Formula	Symmetry	Case	Method	Remark	Energy of substitution [eV]
ZrInSb2 (zirconium indium antimonide)	Amm2	substitutional Ti impurity at the Zr site (Ti_Zr), 1 in every 6 substituted	MS-PBEl	doubtful: it includes the strain energy of another functional's geometry	1.0
Mg2CdZnSe4 (magnesium cadmium zinc selenide)	I-42m	substitutional S impurity at the Se site (S_Se), 1 in every 16 substituted	MACE-MPA-0 (machine-learned potential)	-	-0.2
Cu2ZnGeTe4	I-42m	Nb substituting for Ge, 1 in 5	r²SCAN+rVV10	doubtful: it includes the strain energy of another functional's geometry	0.2
Ti4In2C (titanium indium carbide)	I41/amd	substitutional Mo impurity at the Ti site (Mo_Ti) (13-fold site), 1 in every 16 substituted	MACE-MPA-0 (machine-learned potential)	-	0.9
Mg-Pd-Bi compound Mg2PdBi	P4/mmm	substitutional Li impurity at the Mg site (Li_Mg), 1 in every 16 substituted	SevenNet-0 (machine-learned potential)	-	0.1
iron disilicide	Cmce	substitutional Zr impurity at the Fe site (Zr_Fe) (site 2 of 2), 1 in every 16 substituted	PBEsol	doubtful: two programs disagree under PBEsol	3.4
As2BiSeY4	P2/m	substitutional Zr impurity at the Y site (Zr_Y) (next to 3 As, 2 Bi and 1 Se), 1 in every 16 substituted	r2SCAN	-	1.5
chalcopyrite copper indium sulfide	I-42d	substitutional Lu impurity at the In site (Lu_In), 1 in every 8 substituted	vdW-DF-cx	doubtful: it includes the strain energy of another functional's geometry	-2.7